MS-B86bl run on HfZrV4 [F-43m], neutral V-on-Zr antisite, 24-atom cell finished: mean density of states in a window of roughly ±0.4 eV centred on EF = 1.883 states/eV per atom
GGA-PBEsol run on LaMn₂Al₂C [P4/mmm, No. 123], neutral C antisite on the Al site, 24-atom cell finished: mean density of states in a window of roughly ±0.4 eV centred on EF = 0.611 states/eV per atom, spin polarization near EF = -17.72 %, total spin moment per cell = 4.736 μB, maximum local spin moment = 0.860 μB
HSE06 hybrid DFT run on NbVC [P3m1, No. 156], neutral Nb antisite on the vanadium site (site 2 of 3), 36-atom cell finished: mean density of states in a window of roughly ±0.4 eV centred on EF = 0.332 states/eV per atom
GFN1-xTB (tight binding) run on Ge₅Si₉C₂ [Pmm2, No. 25], neutral interstitial Cu atom, 32-atom cell finished: mean density of states in a window of roughly ±0.4 eV centred on EF = 0.159 states/eV per atom
MS2 run on BaAgO₂ [P4/mmm, No. 123], Ba-site Ca, 12.5% Ca finished: mean density of states in a window of roughly ±0.4 eV centred on EF = 0.154 states/eV per atom
r2SCAN+D3(BJ)-ATM run on VPd12Ag3 [P4/mmm], neutral Pd vacancy (site 2 of 5), 32-atom cell finished: mean density of states in a window of roughly ±0.4 eV centred on EF = 0.909 states/eV per atom
r2SCAN meta-GGA run on tetrataenite (NiFe) finished: mean density of states in a window of roughly ±0.4 eV centred on EF = 0.590 states/eV per atom, spin polarization near EF = -55.23 %, maximum local spin moment = 3.040 μB [experimental value: Fe0.5Ni0.5 (alloy, Fm-3m): ordered moment = 2.6 μB (for Fe, neutron diffraction and magnetometry)]
GGA-PBEsol run on Fe6Al2B [P-62m] finished: mean density of states in a window of roughly ±0.4 eV centred on EF = 0.737 states/eV per atom, spin polarization near EF = -29.57 %, maximum local spin moment = 2.190 μB, magnetocrystalline anisotropy energy E_MCA (positive favors an easy axis) = -0.061 meV/atom, uniaxial magnetocrystalline anisotropy constant Ku (positive for easy axis) = -0.886 MJ/m³, atomic orbital magnetic moment (most magnetic element) = 0.053 μB
r2SCAN meta-GGA run on Ru5Rh [C2/m], neutral Rh vacancy, 36-atom cell finished: mean density of states in a window of roughly ±0.4 eV centred on EF = 0.896 states/eV per atom
r2SCAN meta-GGA run on antiperovskite Ti₃AlC, Ti-site Zn, 1 in 24 finished: mean density of states in a window of roughly ±0.4 eV centred on EF = 0.617 states/eV per atom
GGA-PBEsol run on Cu₃Al [P6₃/mmc, No. 194] finished: mean density of states in a window of roughly ±0.4 eV centred on EF = 0.306 states/eV per atom
r2SCAN-L run on Sn₂Si₆C₇Ge [Cm, No. 8], neutral Sn vacancy defect (site 2 of 2), 32-atom cell finished: mean density of states in a window of roughly ±0.4 eV centred on EF = 0.170 states/eV per atom